Simulation summary

PBEsol+DMFT run on PdCo4Hf5 [P4/mmm] finished: largest lasting moment of a d shell in the paramagnet = 0.506 μB, largest instantaneous moment of a d shell = 1.505 μB
PBEsol+DMFT run on Pt5Cr [Cm] finished: largest lasting moment of a d shell in the paramagnet = 3.032 μB, largest instantaneous moment of a d shell = 3.392 μB
PBEsol+DMFT run on Pt2TaSe6 [P-3m1], vanadium at the tantalum position, 1 of 4 replaced finished: largest lasting moment of a d shell in the paramagnet = 2.654 μB, largest instantaneous moment of a d shell = 2.901 μB
PBEsol+DMFT run on LaRhGa4SiGe [P4mm] finished: largest lasting moment of a d shell in the paramagnet = 0.000 μB, largest instantaneous moment of a d shell = 1.140 μB, mass enhancement of the quasiparticles = 1.008
PBEsol+DMFT run on MnRb2Cl6 [Fm-3m], iodine at the chlorine position (I_Cl), 1 of 24 replaced finished: largest lasting moment of a d shell in the paramagnet = 3.340 μB, largest instantaneous moment of a d shell = 3.546 μB
PBEsol+DMFT run on RhIn6 [P4/mmm] finished: largest lasting moment of a d shell in the paramagnet = 0.042 μB, largest instantaneous moment of a d shell = 1.122 μB
PBEsol+DMFT run on PdCoCaGe2 [I-4m2], neutral palladium-site vacancy (V_Pd), cell size N_atoms = 25 finished: largest lasting moment of a d shell in the paramagnet = 0.533 μB, largest instantaneous moment of a d shell = 1.480 μB
PBEsol+DMFT run on CoNi5 [Cmmm] finished: largest lasting moment of a d shell in the paramagnet = 1.365 μB, largest instantaneous moment of a d shell = 1.781 μB, mass enhancement of the quasiparticles = 2.661
PBEsol+DMFT run on Pd2Si [P-62m], manganese at the silicon position (Mn_Si) (site 1 of 2), 16.7% Mn-doped finished: largest lasting moment of a d shell in the paramagnet = 4.227 μB, largest instantaneous moment of a d shell = 4.290 μB
PBEsol+DMFT run on Ni5S7O [Cm] finished: largest lasting moment of a d shell in the paramagnet = 0.141 μB, largest instantaneous moment of a d shell = 1.111 μB, mass enhancement of the quasiparticles = 1.183
PBEsol+DMFT run on MnTiSc2Si2 [P-4m2] finished: largest lasting moment of a d shell in the paramagnet = 0.939 μB, largest instantaneous moment of a d shell = 2.206 μB
PBEsol+DMFT run on Ir2Fe [C2/m], (100)-oriented surface, slab thickness = 9.3 Å (remark: not the ground state) finished: largest lasting moment of a d shell in the paramagnet = 1.541 μB, largest instantaneous moment of a d shell = 2.283 μB, mass enhancement of the quasiparticles = 2.246
PBEsol+DMFT run on Zn4AuPt3 [P4/mmm], nickel at the platinum position (Ni_Pt) (site 2 of 2), 1 of 12 replaced finished: largest lasting moment of a d shell in the paramagnet = 0.062 μB, largest instantaneous moment of a d shell = 0.913 μB
PBEsol+DMFT run on 3R-InCuO2, niobium at the indium position (Nb_In), 25% Nb-doped finished: largest lasting moment of a d shell in the paramagnet = 1.736 μB, largest instantaneous moment of a d shell = 2.050 μB
PBEsol+DMFT run on Zr4NbC5 [R-3m], N substituting for C (site 1 of 3), 5% N finished: largest lasting moment of a d shell in the paramagnet = 0.089 μB, largest instantaneous moment of a d shell = 1.648 μB
PBEsol+DMFT run on CrB-type MnB, chromium at the manganese position (Cr_Mn), 1 of 12 replaced finished: largest lasting moment of a d shell in the paramagnet = 1.330 μB, largest instantaneous moment of a d shell = 2.276 μB